We ran ab initio molecular dynamics (r2SCAN, at a learned potential's melting point) on cubic Cu3Ba3Ge20 (space group Pm-3n, cubic) (temperature: melting, phases: both) and found that its V_solid at the calculated melting point T_m (ab initio MD) is 23.89 Å^3/atom. When triclinic Ag4Rh2Sr9 (space group P-1, triclinic) (temperature: melting, phases: both) is calculated with ab initio molecular dynamics (r2SCAN, at a learned potential's melting point), the V_solid at the calculated melting point T_m (ab initio MD) is 34.63 Å^3/atom. We ran ab initio molecular dynamics (r2SCAN, at a learned potential's melting point) on cubic Zn11Sc (space group Pm-3m, cubic) (temperature: melting, phases: both) and found that its V_solid at the calculated melting point T_m (ab initio MD) is 15.93 Å^3/atom.